{"formula": "splitting of adsorbed H2 into 2 adsorbed hydrogen atoms on the ruthenium (0001) surface carrying 2.5 cyclopentadienyl groups per square nanometer", "case": "1.59 nm² cell", "xc": "r2SCAN+rVV10//rev-vdW-DF2", "remark": "the same calculation in rev-vdW-DF2 missed its lab check on clean surfaces' barriers; the clean surface's cell may differ in width; the top lies below the separated reactants or products", "coverage-induced shift of the transition-state energy from its clean-surface value, both relative to the gas phase [eV]": 0.03}